DFT results

## amorphous ternary oxide containing indium and zinc in a mole ratio of 5 to 1, In atom (bonded to 5 O; 3.19 Å from the defect) (the lower in coupling of 2 such) at interstitial H (charge +1; as a hydroxyl; nearest metals In at 2.5 Å, In at 2.6 Å, In at 2.7 Å, In at 2.8 Å and In at 3.2 Å)
DFT-r2SCAN results
remark: such values missed their lab check, which had only other elements; a learned potential made the glass
quadrupole coupling constant C_Q of ¹¹⁵In: 187 MHz
ηQ: 0.36

## non-crystalline In–Ga–Zn oxide with [In]:[Ga]:[Zn] = 10:1:1, In atom (bonded to 4 O and 1 H; to 5 O without the defect; 1.94 Å from the defect) at an O vacancy holding one H (charge -1; as H on metal; the missing O was bonded to 4 In; nearest metals In at 2.0 Å, In at 2.4 Å, Zn at 2.6 Å, In at 2.8 Å and In at 2.8 Å)
DFT-r2SCAN results
remark: such values missed their lab check, which had only other elements; a learned potential made the glass; it may ionize in a larger cell; metals trap two of the electrons, and in HSE06 such forms are almost never as stable as charge +1; includes a lasting rearrangement of the glass
quadrupole coupling constant C_Q of ¹¹⁵In: 324 MHz
ηQ: 0.06

## amorphous ternary oxide containing indium and gallium in a mole ratio of 3 to 1, In atom (bonded to 4 O; 3.92 Å from the defect) at interstitial H (charge -1; as H on metal; nearest metals In at 1.8 Å, In at 2.1 Å, In at 2.3 Å, In at 2.8 Å and In at 3.5 Å)
HSE06 on r2SCAN geometries results
remark: such values missed their lab check, which had only other elements; a learned potential made the glass; usually not the lowest form at this charge
quadrupole coupling constant C_Q of ¹¹⁵In: -301 MHz

## non-crystalline In–Ga–Zn oxide with [In]:[Ga]:[Zn] = 1:4:1, In atom (bonded to 5 O; 3.96 Å from the defect) at an O vacancy holding one H (charge -1; as H on metal; the missing O was bonded to 1 In and 2 Ga; nearest metals In at 1.8 Å, Ga at 1.8 Å, Ga at 2.4 Å, Ga at 3.2 Å and Ga at 3.3 Å)
HSE06 on r2SCAN geometries results
remark: such values missed their lab check, which had only other elements; a learned potential made the glass; metals trap two of the electrons, and in HSE06 such forms are almost never as stable as charge +1
quadrupole coupling constant C_Q of ¹¹⁵In: -155 MHz

## amorphous ternary oxide containing indium and gallium in a mole ratio of 2 to 1, In atom (bonded to 4 O and 1 H; to 5 O without the defect; 1.90 Å from the defect) at an O vacancy holding one H (charge -1; as H on metal; the missing O was bonded to 2 In and 1 Ga; nearest metals Ga at 1.8 Å, In at 2.0 Å, In at 2.4 Å, In at 3.4 Å and In at 3.5 Å)
HSE06 on r2SCAN geometries results
remark: such values missed their lab check, which had only other elements; a learned potential made the glass; it may ionize in a larger cell; metals trap two of the electrons, and in HSE06 such forms are almost never as stable as charge +1; includes a lasting rearrangement of the glass
quadrupole coupling constant C_Q of ¹¹⁵In: 289 MHz

## non-crystalline In–Ga–Zn oxide with [In]:[Ga]:[Zn] = 5:1:6, In atom (bonded to 5 O; 2.76 Å from the defect) at an O vacancy holding two H (charge +2; as one H on metal and a hydroxyl; the missing O was bonded to 1 In and 2 Zn; nearest metals Zn at 1.9 Å, Zn at 2.0 Å, In at 2.2 Å, Zn at 2.7 Å and Zn at 3.1 Å)
LAK on r2SCAN geometries results
remark: such values missed their lab check, which had only other elements; a learned potential made the glass
quadrupole coupling constant C_Q of ¹¹⁵In: -170 MHz

## amorphous ternary oxide containing indium and zinc in a mole ratio of 2 to 1, In atom (bonded to 4 O; 3.10 Å from the defect) at interstitial H (charge -1; as H on metal; nearest metals Zn at 1.7 Å, In at 2.0 Å, Zn at 2.5 Å, In at 3.1 Å and In at 3.3 Å)
DFT-r2SCAN results
remark: such values missed their lab check, which had only other elements; a learned potential made the glass; usually not the lowest form at this charge; includes a lasting rearrangement of the glass
quadrupole coupling constant C_Q of ¹¹⁵In: 235 MHz
ηQ: 0.85

## non-crystalline In–Ga–Zn oxide with [In]:[Ga]:[Zn] = 3:1:1, In atom (bonded to 5 O; 3.37 Å from the defect) at an O vacancy with one H 3.9 Å away (charge -1; as H on metal; the missing O was bonded to 2 In and 1 Zn; the metals nearest to the vacant site are Ga at 1.1 Å, Zn at 1.8 Å, Zn at 2.0 Å, In at 3.3 Å and Zn at 3.4 Å)
HSE06 on r2SCAN geometries results
remark: such values missed their lab check, which had only other elements; a learned potential made the glass; it may ionize in a larger cell; metals trap two of the electrons, and in HSE06 such forms are almost never as stable as charge +1
quadrupole coupling constant C_Q of ¹¹⁵In: 235 MHz